Task: estimate the r²SCAN result for an O atom (bonded to 2 In, 1 Ga and 1 Zn; 2.96 Å from the defect) at interstitial H (charge -1; as H on metal; nearest metals Zn at 1.7 Å, In at 1.8 Å, Zn at 2.9 Å, Ga at 3.2 Å and In at 3.4 Å) in amorphous InGaZnO₄ cooled from the melt at 270 K/ps (remark: such values missed their lab check; a learned potential made the glass; usually not the lowest form at this charge; includes a lasting rearrangement of the glass).
Answer: electric quadrupole coupling constant C_Q of the O-17 nucleus 1.35 MHz and asymmetry parameter η of the electric field gradient tensor 0.51

Task: estimate the r²SCAN result for an O atom (bonded to 3 Ga; 3.90 Å from the defect) at an O vacancy (charge +2; the missing O was bonded to 3 Ga; nearest metals Ga at 2.1 Å, Ga at 2.1 Å, Ga at 2.3 Å, Ga at 2.7 Å and Ga at 3.1 Å) in am-Ga₂O₃ (remark: such values missed their lab check; a learned potential made the glass).
Answer: electric quadrupole coupling constant C_Q of the O-17 nucleus 5.51 MHz and asymmetry parameter η of the electric field gradient tensor 0.30